Simulation summary

With LDA, we obtain for an ultrathin sheet of gallium germanium telluride an E_vac − E_CBM of 4.35 eV.
Calculations on the (010) face of Si3Ge (space group No. 44) (slab thickness 12.9 Å, H-passivated) with HSE06@PBE yield an E_vac − E_CBM of 3.61 eV.